r2SCAN meta-GGA gives Cu3Au-type MnPt₃ (-0.8% biaxial strain in the (110) plane) a lowest zone-center optical phonon frequency (negative if imaginary) of 119.0 cm-1.